{"formula": "amorphous oxide of In and Zn in the atomic ratio 1:3", "case": "O atom (neighbours Zn at 1.95 Å (which has 4 O), Zn at 2.05 Å (5 O), In at 2.14 Å (4 O), In at 2.27 Å (6 O); 1.93 Å from the defect) at an O vacancy (charge +2; the missing O was bonded to 1 In and 3 Zn; nearest metals Zn at 2.3 Å, In at 2.3 Å, Zn at 2.6 Å, Zn at 2.7 Å and Zn at 2.7 Å), 1 eV broadening, energy scale calibrated to ZnO's measured peak", "xc": "r2SCAN with a full core hole", "remark": "such values missed their lab check; a learned potential made the glass", "O K-edge onset energy (σ = 0.25 Mb) [eV]": 531.54, "E_centroid (O K-edge XAS, 528–548 eV) [eV]": 538.43, "oxygen K-edge absorption peak energy (1st of 3 peaks) [eV]": 534.6, "energy position of oxygen K-edge XANES peak 2 of 3 [eV]": 541.1, "position of the 3rd of 3 oxygen K-edge X-ray absorption peaks [eV]": 544.9}
{"formula": "a shorted capacitor of wurtzite AlN (0001) between WSi2(110) electrodes", "case": "8 cation planes thick, tetragonal WSi2 strained to fit the film, abrupt single-domain model, polarized from bottom to top, with one N vacancy in the outermost layer at the top interface, one per 75 Å², neutral cell, planes counted from the interface that the polarization points away from", "xc": "r2SCAN+rVV10", "remark": "not checked against measurements; an electrode reconstructed", "mean Bader charge per cation in cation plane 7 [e]": 2.32, "mean Bader charge per cation in cation plane 8 [e]": 2.10}
{"formula": "silicon (Si)", "case": "Bi_{Si}–V_{Si}, charge 0, spin 1/2, about Cs symmetry, nucleus: Si with 4 Si at 2.36 Å, 3.83 Å from the atom with the most spin, mean of 2 alike", "xc": "HSE06", "remark": "the ground state is unsure; may be spin-contaminated; the isotropic part lacks core polarization", "²⁹Si principal hyperfine coupling constant (smallest in magnitude) [MHz]": -19.3, "intermediate-magnitude principal value of the ²⁹Si hyperfine tensor [MHz]": -19.8, "largest-magnitude principal component of A(²⁹Si) [MHz]": -32.8}
{"formula": "OH-terminated amorphous InGaZnO4 (6.9 OH nm⁻²)", "case": "band of the symmetric C-H stretch of CH3 bonded to C (2 modes per cell) at the reacting site before the step O-SiH2(NEt2)* + H2O → O-SiH2(OH)* + HNEt2 (earlier: SiH2(NEt2)2 binds at O-H and loses NEt2 as HNEt2), 1.2 nm² cell", "xc": "r2SCAN+rVV10", "remark": "one small patch, and a learned potential made the glass", "mean internuclear distance r of the bonds taking part in the stretch [Å]": 1.093, "Cartesian spring constant between the bonded atoms along the internuclear axis [eV/Å²]": 29.8}
{"formula": "monoclinic hafnium oxide", "sg": "#14", "case": "In_{Hf}–N_{O}, charge +1, spin 1/2, on the O site with 3 Hf at a mean 2.08 Å, about C1 symmetry, nucleus: In with 6 O at 2.09 to 2.31 Å, part of the defect, 3.1 Å from the atom with the most spin", "xc": "DD-PBE0 on HSE06 geometries", "indium-115 quadrupole coupling constant eQV_zz/h [MHz]": 186, "spin density integrated over the atom's Voronoi cell [electrons]": 0.000}
{"formula": "diffusion of the Ni self-interstitial along the coincidence interface of NiAl(110) with Ta-terminated WC-type TaN(0001)", "case": "matched at 13:20 surface cells, rotated by 16.1°, TaN strained by 1.5% and -0.6%", "xc": "RPBE", "remark": "the same calculation in r2SCAN missed its lab check; an idealized interface", "segregation energy referenced to the identical defect in bulk NiAl (negative values favor segregation) [eV]": -2.54}
{"formula": "clean (111) surface of iridium", "case": "band of the skeletal bend at C bonded to Co, Ir and O (mixed with the symmetric Co-C stretch of CH bonded to two C and Co; skeletal bend at Ir bonded to C, Co and 9 Ir; the 3rd highest in wavenumber of 3 such; one mode per cell) at the reacting site after the step CoCp(CO)2 → Co(C5H5)(CO)* + CO*, 1.0 nm² cell", "xc": "r2SCAN+rVV10", "remark": "not checked against measurements; the product may have lower forms", "infrared band strength per cell for out-of-plane polarisation [km/mol]": 0.0}
{"formula": "Ag(111) slab, initially bare, with Br surface coverage of 13.9 atoms per square nanometre", "case": "0.86 nm² cell", "xc": "r2SCAN+rVV10", "remark": "a rebuilt layer, which a real surface needn't reach; from a provisional projection", "ICOHP(Br-Ag), mean for added Br bonded to 3 Ag [eV]": -1.21, "mean ICOBI per Br–Ag bond, added Br with 3 Ag neighbors": 0.24}
{"formula": "beta-silicon nitride", "sg": "#176", "case": "Mg_{Si}–P_{Si}, in its lowest form at each charge", "xc": "DD-r2SCAN", "remark": "the supercell may bias an open shell's anisotropy; not checked against measurements", "lowest eigenvalue of the elastic dipole tensor in charge state 0 (positive for lattice expansion) [eV]": 7.6, "median of the three elastic dipole tensor eigenvalues for the defect with charge 0 (positive when the crystal tends to expand) [eV]": 11.4, "highest principal component of the elastic dipole tensor, P_max (charge state 0, positive for expansion of the host) [eV]": 12.9}
{"formula": "4H-silicon carbide", "case": "B_{C}–Sc_{Si}, in its lowest form at each charge", "xc": "HSE06", "remark": "the pair may not be bound; its two charges lie on unlike sites or axes; not checked against measurements", "(2-/-) charge transition level above the VBM [eV]": 2.42, "rate of change with pressure of E_T − E_V for the (-1/-2) level [meV/GPa]": 7, "d[E_C − ε(-1/-2)]/dP [meV/GPa]": -5}
{"formula": "sinoite (disilicon dinitride oxide)", "case": "Al_{Si}–B_{Si}, charge 0, spin 1, about C1 symmetry, nucleus: N with 1 B at 1.66 Å and 2 Si at 1.81 to 1.82 Å, 2.64 Å from the atom with the most spin", "xc": "r2SCAN on HSE06 geometries", "¹⁴N nuclear quadrupole coupling constant [MHz]": 3.20, "spin density integrated over the atom's Voronoi cell [electrons]": 0.720}
{"formula": "titanium monosilicide (TiSi)", "sg": "#62", "case": "Mo_{i}", "xc": "r²SCAN", "remark": "not checked against measurements; it pushes an atom of Si off its site", "solution energy of Mo relative to bulk Mo [eV]": 5.47}
{"formula": "Si–Si bond scission by HF2⁻ in water for the silicon model cluster Si(SiH3)F2–SiH3", "case": "4 further explicit waters, etchant at 1 mol/L, associative path", "xc": "r2SCAN-D4/SMD//B3LYP-D4", "remark": "this method missed its lab check", "reactant-complex free energy at 25 °C, referenced to the free reactants [kJ mol⁻¹]": 19.6, "Gibbs free energy at 25 °C of adduct intermediate Int1 referenced to the infinitely separated reactants [kJ mol⁻¹]": -2.0, "ΔG‡ of TS2 (Si–F bond making with H transfer, 25 °C) measured from the separated reactants [kJ mol⁻¹]": 21.7, "Gibbs free energy of the second intermediate (adduct) relative to the separated reactants at 25 °C [kJ mol⁻¹]": 7.5, "Gibbs free energy of TS3 relative to separated reactants (Si–Si cleavage, 25 °C) [kJ mol⁻¹]": 43.0, "G(Int3) − G(separated reactants) at 25 °C (Int3: bond cleaved, new group on the centre) [kJ mol⁻¹]": 20.0}
{"formula": "bixbyite In2O3", "sg": "Ia-3", "case": "Mo on In's site next to N on O's site, charge +2, C1 symmetry", "xc": "HSE06 at r2SCAN's lattice", "nitrogen–molybdenum bond distance in the defect center [Å]": 1.730}
{"formula": "a-In–Ga–Zn–O with cation ratio In:Ga:Zn = 1:3:2", "case": "O atom (bonded to 2 Ga and 1 Zn; 2.81 Å from the defect) at an O vacancy with one H 3.9 Å away (charge -1; as H on metal; the missing O was bonded to 2 Ga and 1 Zn; the metals nearest to the vacant site are Zn at 1.2 Å, Ga at 1.8 Å, Ga at 2.2 Å, Zn at 3.1 Å and Zn at 3.6 Å)", "xc": "LAK on r2SCAN geometries", "remark": "such values missed their lab check; a learned potential made the glass; metals trap two of the electrons, and in HSE06 such forms are almost never as stable as charge +1; includes a lasting rearrangement of the glass", "¹⁷O NMR quadrupolar coupling parameter C_Q [MHz]": 5.62}
{"formula": "Hf-site Zn near the a-HfO2/a-InGa3Zn2O8 interface", "case": "1.3 Å into the amorphous HfO2 from interface 2, at a site bonded to 6 O, Fermi level at the VBM of amorphous InGa3Zn2O8, against hcp Zn and hcp Hf", "xc": "r²SCAN", "remark": "one site in one model; not converged with the cell's size; not checked against measurements", "defect formation energy E_f for q = -2 [eV]": 10.63}